## NiSi₂ (Fm-3m, #225), C at a vacancy of Ni near Ni on Si's site
LAK + defect scattering theory results
remark: not checked against measurements; the real crystal may never be dilute in its defects; may depend on the cell's size
residual resistivity per atomic percent in the dilute limit: 46.1 μΩ cm per at.%